Calculated properties

We ran RPBE//r2SCAN+rVV10 on the etch step (*O)3Si(OH) + H2O(g) + H2O(g) → (*O)2Si(OH)2 + *OH + H2O(g) (H2O breaking the Si-O back bond, with a second H2O as the proton's relay) on amorphous SiO2 with a surface OH concentration of 4.1 × 10¹⁴ cm⁻² (reacting Si initially has O nearest neighbors at 1.60, 1.63, 1.64 and 1.64 Å and loses its bond to the one at 1.64 Å, 1.45 nm² cell) (remark: not checked against measurements; one patch of a glass that a learned potential made; one site of one small amorphous model; the surface is metastable, as it has a lower form) and found that its ΔE_ads of the co-adsorbed reactant pair (negative if favorable) is -0.64 eV, its reaction energy from separated reactants to separated products is 0.15 eV, its energy of reaction for the most favourable site examined, with reactants and products at infinite separation is -0.79 eV and its ΔE_rxn from isolated reactants to adsorbed products (before desorption) is -0.03 eV. We ran r2SCAN+rVV10 on the etch step (*Si)2(*SiH)Si(OH) + HF(g) + HF(g) → (*Si)2(*SiH)SiF + HF(g) + H2O(g) (HF replacing OH, with a second HF as the proton's relay) on Si(100)-(2×1) bearing one H and one OH per dimer, with the OH groups lined up along one side of the row (1.18 nm^2 surface supercell) (remark: not checked against measurements) and found that its pre-reaction coadsorption energy of both molecules, negative when bound is -1.19 eV, its reaction energy from the separated reactants to the separated products is -0.35 eV, its energy of reaction from the isolated reactants to the adsorbed products, without desorption is -1.25 eV and its ΔE_des for both gaseous products is 0.90 eV. We ran rev-vdW-DF2//r2SCAN+rVV10 on the etch step (*N)2SiF2 + HF(g) + MeOH(g) → (*N)SiF3 + *NH + CH3OH(g) (HF breaking the Si-N back bond, with MeOH as the proton's relay; once the site has reacted with 1 HF; the site also has a dative bond to *NH2) on β-Si3N4(0001) with 6.0 NH2 and 6.0 NH per nm² (1.50 nm² cell) (remark: not checked against measurements; a lower adsorbed state, with the proton already passed, may exist) and found that its ΔE_ads of the co-adsorbed reactant pair (negative if favorable) is -1.27 eV.